Simulation summary

intergranular diffusion of S along the Σ5 (210)[001] symmetrical tilt boundary in fcc Ir / DFT (PBEsol) (remark: the same calculation in r2SCAN missed its lab check) / energy barrier for migration along [001] of the pair formed by S on an Ir site and an Ir vacancy: 1.62 eV / energy barrier for migration along [1-20] of the pair formed by S on an Ir site and an Ir vacancy: 2.00 eV / S interstitial/interstitialcy migration energy, [001] direction: 1.19 eV / S interstitial/interstitialcy migration energy, [1-20] direction: 1.66 eV